Task: estimate the r2SCAN+rVV10 result for polar orthorhombic (Pca21) Hf0.5Zr0.5O2 with Y on 6.25% of the cation sites and compensating vacancies on 1.56% of the O sites (clamped to the polar phase's (001) plane at -1% biaxial strain, in its own lowest orientation, one quasi-random Hf15Zr15Y2O63 cell).
Answer: effective coordination number of Y 6.4, mean bond length of Y 2.248 Å, effective coordination number of Hf 6.7, mean bond length of Hf 2.124 Å, effective coordination number of Zr 6.6 and mean bond length of Zr 2.134 Å

Task: estimate the r2SCAN+rVV10 result for non-polar orthorhombic (Pbcn) HfO2 with Y on 3.12% of the cation sites, Gd on 3.12% of the cation sites and compensating vacancies on 1.56% of the O sites (stress-free, one quasi-random Hf30YGdO63 cell).
Answer: effective coordination number of Y 5.9, mean bond length of Y 2.236 Å, effective coordination number of Hf 5.7, mean bond length of Hf 2.078 Å, effective coordination number of Gd 5.2 and mean bond length of Gd 2.269 Å

Task: estimate the r2SCAN+rVV10 result for P21/c HfO$_2$ co-doped with 6.25% Y and 6.25% Sc on the cation sublattice, charge-compensated by vacancies on 3.12% of O sites (fully relaxed, single Hf$_{28}$Y$_2$Sc$_2$O$_{62}$ SQS).
Answer: effective coordination number of Y 6.7, mean bond length of Y 2.266 Å, effective coordination number of Hf 6.6, mean bond length of Hf 2.121 Å, effective coordination number of Sc 5.8 and mean bond length of Sc 2.107 Å

Task: estimate the r2SCAN+rVV10 result for polar orthorhombic (Pca21) HfO2 with Y on 6.25% of the cation sites and compensating vacancies on 1.56% of the O sites ((111) film at 0% biaxial strain, one quasi-random Hf30Y2O63 cell).
Answer: effective coordination number of Y 6.4, mean bond length of Y 2.255 Å, effective coordination number of Hf 6.7, mean bond length of Hf 2.130 Å, effective coordination number of O 3.4 and mean bond length of O 2.133 Å

Q: What does r2SCAN+rVV10 give for yttrium-doped tetragonal HfO$_2$ (space group P42/nmc) with Y on 12.5% of its cation sites and compensating vacancies on 3.12% of its O sites (epitaxially strained to the (111) plane of the polar phase at +2% biaxial strain, in its own lowest-energy orientation, single Hf$_{28}$Y$_4$O$_{62}$ SQS) (remark: the tetragonal cell is distorted, and is tetragonal only on average)?
A: The effective coordination number of Y is 7.7, the mean bond length of Y is 2.354 Å, the effective coordination number of Hf is 6.5, the mean bond length of Hf is 2.136 Å, the effective coordination number of O is 3.4 and the mean bond length of O is 2.157 Å.

Task: estimate the r2SCAN+rVV10 result for the polar Pca2₁ phase of ZrO$_2$ with 6.25 cat.% Y and compensating vacancies on 1.56% of O sites (epitaxially strained to the (111) plane of the polar phase at -2% biaxial strain, in its own lowest-energy orientation, single Zr$_{30}$Y$_2$O$_{63}$ SQS).
Answer: effective coordination number of Y 6.4, mean bond length of Y 2.244 Å, effective coordination number of Zr 6.7, mean bond length of Zr 2.131 Å, effective coordination number of O 3.4 and mean bond length of O 2.134 Å

Q: What does r2SCAN+rVV10 give for polar orthorhombic HfO$_2$ (space group Pca2_1) with 6.25% of the cations replaced by Y and 6.25% by Ta ((001) film, ε$_{xx}$ = ε$_{yy}$ = -2%, single SQS cell (Hf$_{28}$Y$_2$Ta$_2$O$_{64}$))?
A: The effective coordination number of Y is 6.8, the mean bond length of Y is 2.235 Å, the effective coordination number of Hf is 6.8, the mean bond length of Hf is 2.116 Å, the effective coordination number of Ta is 6.7 and the mean bond length of Ta is 2.035 Å.

Task: estimate the r2SCAN+rVV10 result for polar orthorhombic Hf$_{0.5}$Zr$_{0.5}$O$_2$ (space group Pca2_1) with 6.25% of the cations replaced by Y and 3.12% of the anions replaced by F (fully relaxed, single Hf$_{15}$Zr$_{15}$Y$_2$O$_{62}$F$_2$ SQS).
Answer: effective coordination number of Y 6.9, mean bond length of Y 2.252 Å, effective coordination number of Hf 6.8, mean bond length of Hf 2.134 Å, effective coordination number of Zr 6.7 and mean bond length of Zr 2.145 Å

Q: What does r2SCAN+rVV10 give for antipolar Pbca Hf$_{0.5}$Zr$_{0.5}$O$_2$ co-doped with 6.25% Y and 6.25% Gd on the cation sublattice and charge-compensated by 3.12% vacancies on the O sublattice (fully relaxed, single Hf$_{14}$Zr$_{14}$Y$_2$Gd$_2$O$_{62}$ SQS)?
A: The effective coordination number of Y is 6.6, the mean bond length of Y is 2.277 Å, the effective coordination number of Hf is 6.6, the mean bond length of Hf is 2.125 Å, the effective coordination number of Zr is 6.6 and the mean bond length of Zr is 2.143 Å.

Task: estimate the r2SCAN+rVV10 result for polar orthorhombic (Pca21) HfO2 with Y on 6.25% of the cation sites, Ce on 3.12% of the cation sites and compensating vacancies on 1.56% of the O sites (stress-free, one quasi-random Hf29Y2CeO63 cell).
Answer: effective coordination number of Y 6.8, mean bond length of Y 2.275 Å, effective coordination number of Hf 6.7, mean bond length of Hf 2.129 Å, effective coordination number of Ce 6.4 and mean bond length of Ce 2.268 Å

Task: estimate the r2SCAN+rVV10 result for rutile TiO$_2$ with 1 Ti replaced by Y and 1 by Ta in a supercell of 8 formula units (lowest-energy arrangement identified, zero stress, space group Cm (No. 8)) (remark: not checked against measurements).
Answer: effective coordination number of Y 6, largest displacement of Y from its ideal site 0.01 Å, mean bond length of Ta 1.981 Å, shortest bond of Ta 1.941 Å, effective coordination number of Ta 5.9 and largest displacement of Ta from its ideal site 0.09 Å

Task: estimate the r2SCAN+rVV10 result for tetragonal (P42/nmc) HfO2 with Y on 3.12% of the cation sites and Nb on 3.12% of the cation sites (stress-free, one quasi-random Hf30YNbO64 cell).
Answer: effective coordination number of Y 7.7, mean bond length of Y 2.295 Å, effective coordination number of Hf 6.6, mean bond length of Hf 2.137 Å, effective coordination number of Nb 4.2 and mean bond length of Nb 1.916 Å